DFT results

We ran HSE06 + one-dimensional multiphonon theory on B in an interstitial position in baddeleyite-type hafnia (net spin 1 μB at charge +2 and 0 μB at charge +1, in a metastable form at charge +2) (remark: one charge is never the lowest (negative U); other routes probably dominate; such values missed their lab check badly, and real capture can be far faster) and found that its direct multiphonon capture cross-section at 300 K (electron capture at charge +2) is 4.1e-17 cm², its direct multiphonon capture cross-section at 150 K (electron capture at charge +2) is 1.4e-17 cm², its direct multiphonon capture cross-section at 450 K (electron capture at charge +2) is 1.4e-16 cm², its direct multiphonon capture coefficient at 300 K (electron capture at charge +2) is 3.8e-10 cm³/s and its activation energy of the capture cross-section near 300 K (electron capture at charge +2) is 0.07 eV. When the gas-phase reaction BH2(OEt) → BH(OEt) + H is calculated with ωB97M(2)//PBE0-D3(BJ) (remark: not checked against measurements), the bond dissociation enthalpy at 298 K is 436.3 kJ/mol. When a Cr atom occupying a Si lattice site in α-quartz silicon dioxide (charge +1, spin 1/2, about C2 symmetry, nucleus: Si with 4 O at 1.59 to 1.69 Å, 3.15 Å from the atom with the most spin, mean of 2 alike) is calculated with PBEsol on HSE06 geometries (remark: the isotropic part lacks core polarization), the isotropic ²⁹Si hyperfine coupling a is -15.3 MHz and the axial ²⁹Si hyperfine coupling b (A∥ = a + 2b) is -1.31 MHz. When the reaction Li* + F* + PMe3(g) → Li vacancy + LiF(PMe3)(g) at a top Li atom (originally bonded to 5 F) on LiF (100) surface (1.18 nm² cell) is calculated with r2SCAN+rVV10 (remark: not checked against measurements), the overall reaction energy per atom removed is 3.50 eV. When the reaction H* + H* → H2(g) (recombinative desorption) at neighbouring atoms of two dimers in one row (Si-H and Si-H) on otherwise clean Si(001)-2x1 strained in plane by −1.5% (2.29 nm² cell) is calculated with transition-state theory on r2SCAN+rVV10 (remark: this method missed its lab check on barriers; a state with two lone dangling bonds may have a lower, spin-polarized form), the log10 of the rate constant of crossing the barrier in s⁻¹ (400 °C) is -2.1, the log10 of the rate constant of crossing the barrier in s⁻¹ (600 °C) is 1.5, the log10 of the rate constant of crossing the barrier in s⁻¹ (800 °C) is 3.7 and the log10 of the rate constant of crossing the barrier in s⁻¹ (1000 °C) is 5.3. When the gas-phase dissociative electron attachment e⁻ + MoCpMe(CO)3 → MoMe(CO)3 + Cp⁻ is calculated with B2GP-PLYP-D3(BJ)//ωB97X-D3(BJ) (remark: not checked against measurements), the thermochemical threshold energy at 0 K is 2.64 eV. We ran PBE0-D3(BJ) on gaseous [Cu(NEtMe)]2 and found that its dipole moment is 0.00 D, its HOMO energy is -5.05 eV, its calculated HOMO-LUMO gap is 3.80 eV, its zero-point energy is 579.1 kJ/mol, its standard entropy at 298 K is 490 J/(mol K) and its harmonic wavenumber of the strongest infrared band is 2965 cm-1. When InAs (F-43m) with 6.25% of the As atoms replaced by C (1.1×10²¹ cm⁻³) (periodic array of neutral dopants, at the undoped r2SCAN+rVV10 lattice, no spin-orbit coupling) is calculated with TASK on r2SCAN geometries (remark: not checked against measurements), the Fermi level below the valence band edge (undoped host with as many holes in jellium) is 0.290 eV. We ran HSE06 on r2SCAN geometries on a Ga atom (bonded to 4 O; 3.67 Å from the defect) at an O vacancy (charge 0; the missing O was bonded to 1 In, 2 Ga and 1 Zn; nearest metals Zn at 1.5 Å, Ga at 1.7 Å, Ga at 2.3 Å, In at 2.4 Å and Ga at 3.7 Å) in amorphous InGaZnO4 of low density (5.53 g/cm³) (remark: such values missed their lab check; a learned potential made the glass) and found that its quadrupole coupling C_Q of ⁷¹Ga is -20.1 MHz. When the gas-phase ion-pair formation e⁻ + WF3(OH) → WF2(OH)⁺ + F⁻ + e⁻ is calculated with PBE0-D3(BJ)//ωB97X-D3(BJ) (remark: not checked against measurements; a ground state's spin is unsure), the thermochemical threshold energy at 0 K is 9.79 eV. When the (100) surface of ZrSi2 [Cmcm] (axes: 3.7 × 14.8 × 3.7 Å) is calculated with r2SCAN+rVV10//rev-vdW-DF2 (remark: not checked against measurements), the work function is 4.47 eV. Experimentally, ZrSi2 (Cmcm) has a work function of 3.8 eV (298 K). We ran r2SCAN+rVV10 on SiH4 on clean GaAs(110) (coverage 0.74 per nm², intact) and found that its net Bader charge on the adsorbate is 0.01 e and its vacuum level shift on adsorption is -0.25 eV.